Computed values

With HSE06-D3(BJ)//r²SCAN+rVV10, we obtain for the etch reaction YF3(s) + 2 HI(g) → YFI2(g) + 2 HF(g) of bulk YF₃ crystal (space group Pnma) (remark: only r2SCAN+rVV10 has a lab check's verdict) an overall reaction energy per atom removed of 4.43 eV.

With r²SCAN+rVV10, we obtain for the etch reaction MnCl2(s) + 2 CH3COOH(g) → Mn(CH3COO)2(g) + 2 HCl(g) of bulk MnCl₂ crystal (space group R-3m) an overall reaction energy per atom removed of 2.61 eV.

With RPBE//r²SCAN+rVV10, we obtain for the etch reaction SnF4(s) + 2 NMe3(g) → SnF4(NMe3)2(g) of bulk SnF₄ crystal (space group I4/mmm) (remark: only r2SCAN+rVV10 has a lab check's verdict) an overall reaction energy per atom removed of -1.21 eV.

With ωB97M-V//r²SCAN+rVV10, we obtain for the reaction Sn* + 4 F* + 3 Hacnac(g) → Sn vacancy + SnF(acnac)3(g) + 3 HF(g) (acnac = 4-iminopent-2-en-2-olate) at a top Sn atom (originally bonded to 5 O and 1 F) on fluorinated rutile SnO2(110), with 9.3 F per nm² (1.29 nm² cell) (remark: r2SCAN+rVV10 missed its lab check on which materials etch; sensitive to the slab's thickness) an overall reaction energy per atom removed of 5.66 eV.

With rev-vdW-DF2//r²SCAN+rVV10, we obtain for the reaction Al* + 3 F* + 2 HI(g) → Al vacancy + AlFI2(g) + 2 HF(g) at a top Al atom (originally bonded to 5 F) on α-AlF3(11-20) (1.39 nm² cell) (remark: r2SCAN+rVV10 missed its lab check on which materials etch) an overall reaction energy per atom removed of 4.21 eV.

Calculations on the reaction Ag* + Cl* + TMEDA(g) → Ag vacancy + AgCl(TMEDA)(g) (TMEDA = tetramethylethylenediamine) at a top Ag atom (originally bonded to 4 Cl) on AgCl(100) (cell area 1.81 nm²) with rev-vdW-DF2//r²SCAN+rVV10 (remark: not checked against measurements; the whole slab distorted, so it may not be the real surface) yield an overall reaction energy per atom removed of 0.81 eV.

With RPBE//r²SCAN+rVV10, we obtain for the etch reaction 1/2 Al2O3(s) + 3 iPrOH(g) → Al(OiPr)3(g) + 1.5 H2O(g) of bulk Al₂O₃ crystal (space group R-3c) (remark: only r2SCAN+rVV10 has a lab check's verdict) an overall reaction energy per atom removed of 1.60 eV.

With rev-vdW-DF2//r²SCAN+rVV10, we obtain for the reaction Hf* + 4 F* + 2 SiH4(g) → Hf vacancy + HfH2F2(g) + 2 SiH3F(g) at a top Hf atom (originally bonded to 6 F; already out on the surface, 6.3 Å from its lattice site) on fluorinated (1̄11) surface of monoclinic HfO₂ with 18.3 F atoms per nm² (rebuilt surface, 1.31 nm² simulation cell) (remark: r2SCAN+rVV10 missed its lab check on which materials etch; the surface has many rebuilt forms, and lower ones may exist; the surface is metastable, as it has a lower form) an overall reaction energy per atom removed of 4.19 eV.